Crystal & Symmetry & Case & Functional & Remark & Result \\
\hline
nickel interstitial in amorphous GeSe & - & mean over cells' lowest sites & HSE06 on r2SCAN geometries & not checked against measurements; a learned potential made the glass; an electronic state is unsure; charge or spin leaves the guest in some cells; inside a band & transition level above valence band (+3/+2) -0.07 eV \\
4H-silicon carbide & - & nearest-neighbor As$_{\mathrm{Si}}$–V$_{\mathrm{Si}}$ pair, on the hexagonal site of Si and the quasi-cubic site of Si, net spin 3 μB at charge 0 and 2 μB at charge -1, in a metastable form at charge -1 & HISS & the same atoms are lower as another defect; the spin is unsure; this method missed its lab check & transition level above valence band (0/-1) 2.28 eV; transition level below conduction band (0/-1) 1.40 eV \\
calcium fluoride & Fm$\bar{3}$m & nearest-neighbor La$_{\mathrm{Ca}}$–Na$_{\mathrm{Ca}}$ pair, in its lowest form at each charge & HSE & not checked against measurements & transition level above valence band (+1/0) 0.81 eV; pressure coefficient of the transition level's height above the valence band (+1/0) -11 meV/GPa; pressure coefficient of the transition level's depth below the conduction band (+1/0) 87 meV/GPa \\
gallium nitride & - & nearest-neighbor Ge$_{\mathrm{Ga}}$–V$_{\mathrm{N}}$ pair, net spin 0 μB at charge +2 and 1 μB at charge +1, in a metastable form at charge +1 & HSE & the pair isn't bound at some charges & transition level above valence band (+2/+1) 2.24 eV; transition level below conduction band (+2/+1) 0.97 eV \\
rutile GeO2 & P42/mnm & Pt on Ge's site, in its lowest form at each charge & r²SCAN & not checked against measurements & transition level above valence band (+1/0) 0.04 eV; pressure coefficient of the transition level's height above the valence band (+1/0) 1 meV/GPa; pressure coefficient of the transition level's depth below the conduction band (+1/0) 50 meV/GPa \\
c-boron nitride & - & C$_{\mathrm{B}}$ center, net spin 0 μB at charge +1 and 1 μB at charge 0 & HSE & one charge is never the lowest (negative U) & transition level above valence band (+1/0) 5.27 eV; transition level below conduction band (+1/0) 0.51 eV \\
zircon-type ZrSiO$_{4}$ & - & N$_{\mathrm{O}}$ center & DD-RSH-CAM & an unsure finite-size correction; the carriers may be the host's own; a charge may not be stable; this method missed its lab check & transition level above valence band (+5/+4) 1.39 eV; transition level below conduction band (+5/+4) 6.61 eV \\
F on S's site in free-standing monolayer MoSSe (Janus 2H) & - & - & rev-vdW-DF2 & such values missed their lab check & transition level above valence band (+1/0) 0.94 eV; transition level below conduction band (+1/0) 0.67 eV; transition level relative to the vacuum level (+1/0) -4.92 eV; transition level above valence band (0/-1) 1.86 eV; transition level below conduction band (0/-1) -0.25 eV; transition level relative to the vacuum level (0/-1) -4.00 eV \\
ordered Hf$_{0.5}$Zr$_{0.5}$O$_{2}$ & Pc & nearest-neighbor Ta$_{\mathrm{Hf}}$–H$_{\mathrm{i}}$ pair, net spin 0 μB at charge 0 and 1 μB at charge -1, in a metastable form at charge -1 & HSE & - & transition level above valence band (0/-1) 4.81 eV; transition level below conduction band (0/-1) 0.80 eV \\
ordered Mg$_{0.125}$Zn$_{0.875}$Se & F$\bar{4}$3m & Si$_{\mathrm{i}}$ center, an ordered alloy & DD-RSH-CAM & a lower state may be missing; a charge may not be stable; this method missed its lab check & transition level above valence band (0/-1) 2.94 eV; transition level below conduction band (0/-1) 0.27 eV; transition level above valence band (-1/-2) 2.98 eV; transition level below conduction band (-1/-2) 0.22 eV \\
ζ-niobium pentoxide & - & W$_{\mathrm{i}}$ center & G0W0@r2SCAN + r2SCAN relaxation energies & a lower state may be missing; spin-orbit coupling matters here, and is left out; less sure for a partly filled d or f shell; the host's gap is unsure; not converged with the cell's size; not checked against measurements & transition level above valence band (+2/0) 3.34 eV \\